We ran r2SCAN meta-GGA on Pb$_2$Cd$_2$SnSe$_5$ (#1) (remark: doubtful: it includes the strain energy of another functional's geometry) and found that its energy per atom referenced to the C2/m atomic arrangement is -2.737 meV/atom.